Calculated properties

CsCl-type rubidium bromide (Pm-3m, #221), +2.25% [110] uniaxial strain | DFT-PBE | electron effective mass 0.33 m_e
Ba2GeTe3 (P-3m1) | SevenNet-0 (machine-learned potential) | formation energy -1.20 eV/atom
HfZrTe2Se2, sheet, in-plane ε_xx = ε_yy = +1.6% | DFT-PBE | work function 4.81 eV
Ti2NiZn (P4/mmm) | DFT-r2SCAN | theoretical band gap 0.00 eV